Within DFT (r2SCAN), a (100)-oriented surface of Zr2Hf2CN [Cmmm] (11.3 Å film) is found to have a vacuum work function of 3.4 eV.

Within DFT (r2SCAN), a (110)-oriented surface of Pt3CoFe2 [P2/m] (9.2 Å film) is found to have a vacuum work function of 4.7 eV.

Within BEEF-vdW, the (010) surface of Sc5HfN6 [C2/m] (9.5 Å film) is found to have a vacuum work function of 2.8 eV.

Within hybrid DFT (HSE06), a (110)-oriented surface of Pt3Mo [Pmmm] (6.8 Å film) is found to have a vacuum work function of 5.4 eV.

The (10-10) surface of CaCu2Si [R-3m] (7.1 Å film) was studied in DFT (PBEsol), where its vacuum work function equals 3.9 eV.

A thin (110)-oriented layer of AuMgBa2 (about 8 Å thick (on the ordered crystal's own axes), with Ag for the outermost Au) was studied in rev-vdW-DF2, where its vacuum work function equals 2.7 eV.

Within DFT (LDA), a (110)-oriented surface of InZnY2 [P4/mmm] (10.1 Å film) is found to have a vacuum work function of 3.9 eV.

A (10-11)-oriented surface of Zn3Ni2Pd2 [R-3m] (10.5 Å film) was studied in TM, where its vacuum work function equals 4.3 eV.

A thin (110)-oriented layer of Pt2ZrSr (about 10 Å thick (on the ordered crystal's own axes), with La for the outermost Sr) was studied in hybrid DFT (HSE06), where its vacuum work function equals 3.2 eV.

A thin (001)-oriented layer of In2Ag6Au3 (about 10 Å thick (on the ordered crystal's own axes)) was studied in DFT (r2SCAN), where its vacuum work function equals 4.2 eV.

Within TM, a (010)-oriented surface of Nb2HfP [Cmcm] (9.8 Å film) is found to have a vacuum work function of 3.9 eV.

A (100)-oriented surface of CoNbP [Pnma] (6.1 Å film) was studied in HSEsol (remark: doubtful), where its vacuum work function equals 4.7 eV.

A (010)-oriented surface of NiVGe [P21/m] (6.1 Å film) was studied in DFT (PBEsol), where its vacuum work function equals 4.7 eV.

The (10-10) surface of Sc4CoPd2Zn [R-3m] (6.6 Å film) was studied in DFT (r2SCAN), where its vacuum work function equals 3.4 eV.

Within EV93, a (110)-oriented surface of AlRh4 [I4/m] (8.4 Å film) is found to have a vacuum work function of 4.2 eV.

Within sX-LDA, a (100)-oriented surface of AlScGe [Cmcm] (9.8 Å film) is found to have a vacuum work function of 4.0 eV.

A thin (110)-oriented layer of NbTi (about 10 Å thick) was studied in hybrid DFT (HSE06), where its vacuum work function equals 4.9 eV.

Within DFT (r2SCAN), a thin (100)-oriented layer of ZnAu5Sr (about 11 Å thick, with Pt for the outermost Au) is found to have a vacuum work function of 4.7 eV.

A thin (001)-oriented layer of Sn2In2Mg5 (about 12 Å thick (on the ordered crystal's own axes)) was studied in hybrid DFT (HSE06), where its vacuum work function equals 3.6 eV.

A (100)-oriented surface of V3Ti2Si4 [P21/c] (12.1 Å film) was studied in DFT (PBEsol), where its vacuum work function equals 4.8 eV.

Within DFT (PBEsol), the (11-20) surface of PtNi2Cu3 [P-6m2] (6.4 Å film) is found to have a vacuum work function of 4.8 eV.

A (10-10)-oriented surface of Pd2Co3Fe [P-3m1] (4.5 Å film) was studied in HSEsol (remark: doubtful: the run may have ended in a false, metastable or unconverged electronic or spin state), where its vacuum work function equals 4.7 eV.

Within rev-vdW-DF2, an isolated sheet of SnSi4C3Ge2 [Imm2] (1 layer) (remark: doubtful) is found to have a vacuum work function of 5.0 eV.

A (110)-oriented surface of AlRhRuSi [F-43m] (4.2 Å film) was studied in DFT (PBEsol), where its vacuum work function equals 4.9 eV.

A (010)-oriented surface of Zn6HfSc5 [Cmmm] (7.0 Å film) was studied in mBEEF, where its vacuum work function equals 4.0 eV.

Within r2SCAN+SOC, the (111) surface of L12 TaRh3 [Pm-3m] (6.7 Å film) is found to have a vacuum work function of 5.0 eV.

As substituting for Se (next to 1 Hf and 2 Ti) in a sheet of Hf2Ti2VSe10 (10% As) was studied in hybrid DFT (HSE06) (remark: doubtful), where its vacuum work function equals 5.7 eV.

Within DFT (r2SCAN), a (001)-oriented surface of AgAu2 [I4/mmm] (18.4 Å film) is found to have a vacuum work function of 4.9 eV.

A (11-20)-oriented surface of NiCo3Rh2 [P3m1] (5.1 Å film) was studied in DFT (PBEsol), where its vacuum work function equals 4.7 eV.

Within HSE12s, a (010)-oriented surface of PtRhW [Imm2] (9.7 Å film) is found to have a vacuum work function of 4.8 eV.

An isolated sheet of Ta2Hf3Se10 [C2/m] (2 layers) was studied in rVV10, where its vacuum work function equals 5.3 eV.

A (001)-oriented surface of Pt2Fe [I41/amd] (11.5 Å film) was studied in HISS, where its vacuum work function equals 5.0 eV.